DFT results

bare TiN(100) versus amorphous HfO2 with 6.7 OH per nm², initial uptake of diethylzinc with no inhibitor, precursor at 10 Pa
functional: transition-state theory on r2SCAN+rVV10 (no better than guessing on published processes)
remark: this method missed its lab check on sticking probabilities; first steps on ideal surfaces, not a film's selectivity; one patch of a glass that a learned potential made; the limits are for a further step that takes 1 s or no time; this approach missed its lab check on selectivity; uptake on TiN(100) may be too high
lower limit of log10(uptake rate on TiN(100) / uptake rate on HfO2) at 150 °C: -9.8
lower limit of log10(uptake rate on TiN(100) / uptake rate on HfO2) at 250 °C: -8.1
lower limit of log10(uptake rate on TiN(100) / uptake rate on HfO2) at 350 °C: -6.7
upper limit of log10 of the uptake rate on TiN(100) over that on HfO2 at 150 °C: 0.2
upper limit of log10 of the uptake rate on TiN(100) over that on HfO2 at 250 °C: -4.2
upper limit of log10 of the uptake rate on TiN(100) over that on HfO2 at 350 °C: -3.3